First-principles data

formula & space group & method & result & observed \\
\hline
HfPbSe$_3$Te & P3m1, trigonal & rVV10 & crystallographic density D$_x$ 7.226 g/cm^3; nearest-neighbor distance averaged over all atoms 2.832 angstrom; unit-cell parameter a 3.976 angstrom; c 12.59 angstrom; average of the 6 shortest interatomic distances from the Pb site 2.873 angstrom & - \\
MgHfO$_3$ & Cmcm, orthorhombic & HSE06 & crystallographic density D$_x$ 7.509 g/cm^3; nearest-neighbor distance averaged over all atoms 2.061 angstrom; unit-cell parameter a 3.030 angstrom; unit cell dimension b 9.719 angstrom; c 7.535 angstrom; average of the 8 shortest interatomic distances from the Mg site 2.356 angstrom & - \\
NbRu$_2$In & Fm$\bar{3}$m, cubic & PBEsol & crystallographic density D$_x$ 10.86 g/cm^3; nearest-neighbor distance averaged over all atoms 2.730 angstrom; unit-cell parameter a 6.305 angstrom; average of the 8 shortest interatomic distances from the Nb site 2.730 angstrom & - \\
Sr$_2$La$_2$NaLiS$_2$Se$_4$ & Amm2, orthorhombic & r²SCAN & crystallographic density D$_x$ 4.440 g/cm^3; nearest-neighbor distance averaged over all atoms 2.718 angstrom; unit-cell parameter a 10.92 angstrom; unit cell dimension b 4.323 angstrom; c 13.67 angstrom; Na–neighbour distance averaged over the 4 closest atoms 2.662 angstrom & - \\
Ge$_2$S$_2$SeTe & P3m1, trigonal & r2SCAN+rVV10 & crystallographic density D$_x$ 5.139 g/cm^3; nearest-neighbor distance averaged over all atoms 2.538 angstrom; unit-cell parameter a 3.521 angstrom; c 12.52 angstrom; average of the 6 shortest interatomic distances from the Ge site 2.568 angstrom & - \\
NaPS & P2$_1$/m, monoclinic & r²SCAN & crystallographic density D$_x$ 2.138 g/cm^3; nearest-neighbor distance averaged over all atoms 2.297 angstrom; unit-cell parameter a 5.713 angstrom; unit cell dimension b 3.623 angstrom; interaxial angle β in the conventional cell 96.54 degrees; average of the 4 shortest interatomic distances from the Na site 2.833 angstrom & - \\
Al5P2As3 & I-4m2 & r²SCAN & crystallographic density D$_x$ 3.194 g/cm^3; nearest-neighbor distance averaged over all atoms 2.418 angstrom; unit-cell parameter a 3.960 angstrom; c 27.95 angstrom; average of the 4 shortest interatomic distances from the Al site 2.424 angstrom & - \\
Ga$_2$SnTe & I$\bar{4}$2d, tetragonal & r²SCAN & crystallographic density D$_x$ 5.345 g/cm^3; nearest-neighbor distance averaged over all atoms 2.658 angstrom; unit-cell parameter a 6.194 angstrom; c 12.49 angstrom; average of the 4 shortest interatomic distances from the Ga site 2.691 angstrom & - \\
LaYAuZn & F$\bar{4}$3m, cubic & r²SCAN & crystallographic density D$_x$ 8.153 g/cm^3; nearest-neighbor distance averaged over all atoms 3.189 angstrom; unit-cell parameter a 7.364 angstrom; average of the 8 shortest interatomic distances from the Au site 3.189 angstrom & - \\
ZrAu & P4/nmm, tetragonal & r²SCAN & crystallographic density D$_x$ 12.01 g/cm^3; nearest-neighbor distance averaged over all atoms 2.870 angstrom; unit-cell parameter a 3.543 angstrom; c 6.352 angstrom; average of the 14 shortest interatomic distances from the Zr site 3.189 angstrom & - \\
HfCuAl$_2$ & P4/mmm, tetragonal & r²SCAN & crystallographic density D$_x$ 7.764 g/cm^3; nearest-neighbor distance averaged over all atoms 2.811 angstrom; unit-cell parameter a 4.007 angstrom; c 3.943 angstrom; average of the 12 shortest interatomic distances from the Cu site 2.818 angstrom & - \\
TaIrCo$_4$ & F$\bar{4}$3m, cubic & r²SCAN & crystallographic density D$_x$ 13.68 g/cm^3; nearest-neighbor distance averaged over all atoms 2.488 angstrom; unit-cell parameter a 6.662 angstrom; average of the 16 shortest interatomic distances from the Ir site 2.792 angstrom & - \\
RbN$_3$ & R$\bar{3}$m, rhombohedral & HSE06 & crystallographic density D$_x$ 2.202 g/cm^3; nearest-neighbor distance averaged over all atoms 1.640 angstrom; unit-cell parameter a 4.479 angstrom; c 16.60 angstrom; average of the 6 shortest interatomic distances from the Rb site 3.037 angstrom & RbN3 (tetragonal, I4/mcm): density = 2.79 g/cm³ (298 K) \\
TiAl$_4$ & I4/m, tetragonal & r²SCAN & crystallographic density D$_x$ 3.260 g/cm^3; nearest-neighbor distance averaged over all atoms 2.740 angstrom; unit-cell parameter a 6.450 angstrom; c 3.815 angstrom; average of the 12 shortest interatomic distances from the Ti site 2.811 angstrom & - \\
TiHf$_2$B$_6$ & P6/mmm, hexagonal & r²SCAN & crystallographic density D$_x$ 9.151 g/cm^3; nearest-neighbor distance averaged over all atoms 2.004 angstrom; unit-cell parameter a 5.369 angstrom; c 3.414 angstrom; average of the 12 shortest interatomic distances from the Ti site 2.459 angstrom & - \\
CuPt$_{2}$B & P$\bar{3}$m1, trigonal & PBEsol & crystallographic density D$_x$ 14.91 g/cm^3; nearest-neighbor distance averaged over all atoms 2.263 angstrom; unit-cell parameter a 3.266 angstrom; c 5.599 angstrom; average of the 6 shortest interatomic distances from the Cu site 2.568 angstrom & - \\
Sr$_2$AuCu & Amm2, orthorhombic & r²SCAN & crystallographic density D$_x$ 6.272 g/cm^3; nearest-neighbor distance averaged over all atoms 2.938 angstrom; unit-cell parameter a 4.543 angstrom; unit cell dimension b 4.421 angstrom; c 11.49 angstrom; average of the 7 shortest interatomic distances from the Sr site 3.289 angstrom & - \\
Ca$_2$SnP$_2$ & Cmc2$_1$, orthorhombic & r²SCAN & crystallographic density D$_x$ 3.540 g/cm^3; nearest-neighbor distance averaged over all atoms 2.717 angstrom; unit-cell parameter a 3.900 angstrom; unit cell dimension b 19.74 angstrom; c 6.357 angstrom; Sn–neighbour distance averaged over the 3 closest atoms 2.582 angstrom & - \\
ScLa$_2$ & I4/mmm, tetragonal & PBEsol & crystallographic density D$_x$ 5.856 g/cm^3; nearest-neighbor distance averaged over all atoms 3.427 angstrom; unit-cell parameter a 3.597 angstrom; c 14.15 angstrom; average of the 8 shortest interatomic distances from the Sc site 3.427 angstrom & - \\
Ta2PtPd & Cmmm & r²SCAN & crystallographic density D$_x$ 17.12 g/cm^3; nearest-neighbor distance averaged over all atoms 2.797 angstrom; unit-cell parameter a 5.614 angstrom; unit cell dimension b 8.195 angstrom; c 2.797 angstrom; average of the 12 shortest interatomic distances from the Ta site 2.834 angstrom & - \\
AgCu$_3$ & Pmmm, orthorhombic & r²SCAN & crystallographic density D$_x$ 9.561 g/cm^3; nearest-neighbor distance averaged over all atoms 2.537 angstrom; unit-cell parameter a 2.720 angstrom; unit cell dimension b 3.468 angstrom; c 5.495 angstrom; average of the 12 shortest interatomic distances from the Ag site 2.693 angstrom & - \\
TaS & R$\bar{3}$m, rhombohedral & r²SCAN & crystallographic density D$_x$ 11.32 g/cm^3; nearest-neighbor distance averaged over all atoms 2.595 angstrom; unit-cell parameter a 3.099 angstrom; c 11.28 angstrom; average of the 6 shortest interatomic distances from the S site 2.595 angstrom & TaS (phase not stated): density = 9.2 g/cm³ \\
NaKTl$_2$Br$_4$ & Cmmm, orthorhombic & r²SCAN & crystallographic density D$_x$ 4.728 g/cm^3; nearest-neighbor distance averaged over all atoms 3.192 angstrom; unit-cell parameter a 9.247 angstrom; unit cell dimension b 13.04 angstrom; c 4.606 angstrom; Tl–neighbour distance averaged over the 6 closest atoms 3.265 angstrom & - \\
LiAgSc$_2$Te$_4$ & I$\bar{4}$, tetragonal & r²SCAN & crystallographic density D$_x$ 4.377 g/cm^3; nearest-neighbor distance averaged over all atoms 2.798 angstrom; unit-cell parameter a 6.492 angstrom; c 12.88 angstrom; average of the 4 shortest interatomic distances from the Sc site 2.793 angstrom & - \\